orthorhombic Ti4Ru3Cu in Pmmm, no. 47, with the lattice vectors of Ti4Co3Cu / TPSS / density of states within about 0.2 eV of the Fermi level: 0.603 states/eV per atom
rhombohedral Au2AgZn in R-3m, no. 166, with the lattice vectors of Au2AgAl / PBEsol / density of states within about 0.2 eV of the Fermi level: 0.289 states/eV per atom / mean Fermi velocity: 10.43 10⁵ m/s / Drude plasma energy (mean over directions): 7.803 eV / Drude plasma energy (in the basal plane): 7.443 eV / Drude plasma energy (along c): 8.476 eV / resistivity times mean free path, ρλ (mean over directions): 10.13 10⁻¹⁶ Ω m²
RuSn2 in I4/mcm, +1% biaxial strain in the (110) plane / WC / density of states within about 0.2 eV of the Fermi level: 0.654 states/eV per atom
orthorhombic SnAs3 in Pmm2, no. 25 / vdW-DF3-opt2 / density of states within about 0.2 eV of the Fermi level: 0.431 states/eV per atom
orthorhombic BaSrPt2Ge6 in Amm2, no. 38 / optB86b-vdW / density of states within about 0.2 eV of the Fermi level: 0.328 states/eV per atom
gamma-TiCu, -3% equibiaxial strain in (110) / PBEsol / density of states within about 0.2 eV of the Fermi level: 0.566 states/eV per atom / mean Fermi velocity: 4.048 10⁵ m/s / energy relative to the unstrained cell: 24.18 meV/atom / mean in-plane stress, positive in tension: -10.21 GPa
tetragonal Mg2LaPt2 in I4/mmm, no. 139 / SCAN+rVV10 / density of states within about 0.2 eV of the Fermi level: 0.419 states/eV per atom
rhombohedral GaInBi2 in R3m, no. 160 / rSCAN / density of states within about 0.2 eV of the Fermi level: 0.085 states/eV per atom
delafossite PdCoO2 in R-3m, no. 166, at a pressure of 5 GPa / HSE06 / density of states within about 0.2 eV of the Fermi level: 0.076 states/eV per atom
tetragonal Fe2CoGe in P4/mmm, no. 123, -1% equibiaxial strain in (100) / optB88-vdW / density of states within about 0.2 eV of the Fermi level: 0.975 states/eV per atom / mean Fermi velocity: 1.797 10⁵ m/s / spin polarisation near the Fermi level: -72.22 % / largest spin moment on one atom: 2.317 μB
HfWGa in Imma / HSE06 / density of states within about 0.2 eV of the Fermi level: 0.533 states/eV per atom
cubic Si4C3Ge in P-43m, no. 215 / PBEsol+D3(BJ) (remark: doubtful: the k-mesh, or the interpolation on it, may be too coarse) / density of states within about 0.2 eV of the Fermi level: 0.152 states/eV per atom